DFT results

[HSE12] LiIn3As2Te2 [P-4m2]: computed Eg^dir = 1.396 eV
[MACE-MPA-0 (machine-learned potential)] MgSc2In [Pmmm] (remark: without LO-TO splitting): highest Γ-point phonon frequency = 233 cm⁻¹
[BEEF-vdW] BaMgCu2P2 [P-3m1], -0.5% biaxial strain in the (11-20) plane: density of electronic states g(E) within roughly 0.2 eV on either side of the Fermi level = 0.073 states/eV per atom, strain energy = 0.444 meV per atom, average of the two in-plane principal stresses (tension taken as positive) = -0.712 GPa
[PET-OMAD-S (machine-learned potential)] hexagonal GeNaP [P63mc]: elastic tensor component C44 = 18.65 GPa, ν_VRH = 0.237, longitudinal acoustic velocity (polycrystalline average) = 4.840 km/s, polycrystalline transverse sound velocity = 2.842 km/s, Debye temperature from elastic constants = 338.1 K
[r2SCAN] monoclinic Al2B4Cr3Mn [Cm]: density of electronic states g(E) within roughly 0.4 eV on either side of the Fermi level = 0.390 states/eV per atom, Voigt–Reuss–Hill shear modulus = 200.9 GPa, Hill Young's modulus EH = 474.7 GPa, highest phonon frequency at q = 0 for the cell used in the calculation = 907.2 cm⁻¹, mixing enthalpy with respect to Cmmm Mn2AlB2 and Cmmm Cr2AlB2 = -10.25 meV per atom, ν_VRH = 0.181
[r2SCANh] orthorhombic In2S2Se [Imm2]: computed Eg^dir = 1.304 eV
[PBEsol] rhombohedral CuIn6Ni2Pd3 [R-3]: ΔHf = -0.22 eV/atom
[r2SCAN+rVV10] rhombohedral Al3Ga2In2Sb7 [R3m] (remark: doubtful: it includes the strain energy of another functional's geometry): ΔHf = -0.20 eV/atom
[r2SCAN+SOC] monoclinic Al4Hf6NbTa [C2/m]: density of electronic states g(E) within roughly 0.4 eV on either side of the Fermi level = 0.749 states/eV per atom
[HSE06] tetragonal Cl2FRb [P4/mmm]: lattice constant a = 3.992 Å, lattice constant c = 7.008 Å, mass density = 2.608 g/cm3, avg. NN distance rNN = 2.342 Å, d_min(Cl–first shell) = 2.028 Å, longest Cl–X distance (X = first-shell neighbor) = 2.028 Å
[EAM (force field)] PtAg3 [Pm-3m], -1% uniaxial strain along [001] (remark: without LO-TO splitting): highest Γ-point phonon frequency = 194 cm⁻¹
[PBEsol] rhombohedral Ag3C6Li2Na [R32]: average electron effective mass = 0.36 mₑ
[BLYP] orthorhombic Ag3Cu3Pt2 [Fmmm]: ΔHf = -0.01 eV/atom
[PBEsol] rhombohedral Co4Nb3Zn [R-3m]: ΔHf = -0.11 eV/atom
[LDA] Ge3Si2C [I-4m2], +1% biaxial strain in the (001) plane: density of electronic states g(E) within roughly 0.2 eV on either side of the Fermi level = 0.039 states/eV per atom
[r2SCAN] palmierite-type O8Sr3V2, biaxially strained by -3% in the (10-10) plane (remark: without LO-TO splitting): highest Γ-point phonon frequency = 936 cm⁻¹
[vdW-DF-C09] orthorhombic PbS2Sn [Amm2]: ΔHf = -0.71 eV/atom
[PET-OMat-S (machine-learned potential)] Zr2TaRh9 [P-3m1]: bulk modulus B0 = 228 GPa
[HSE06] BaPdGaSi2 [I4mm] (remark: without LO-TO splitting): highest Γ-point phonon frequency = 284 cm⁻¹
[rMS-RPBEl] orthorhombic CrGaIr2O8 [Immm] (remark: doubtful: it includes the strain energy of another functional's geometry): ΔHf = -1.03 eV/atom
[r2SCAN] monoclinic La2O6SrTi [C2/m]: volume = 14.5 Å3/atom
[PBEsol] rhombohedral BiCl6Li2Rb [R-3]: bulk modulus B0 = 15 GPa
[r2SCAN+rVV10] La2GaTe [P4/mmm]: volume = 32.5 Å3/atom
[HSE06] tetragonal CLaSi2V2 [P4/mmm] (remark: without LO-TO splitting): highest Γ-point phonon frequency = 610 cm⁻¹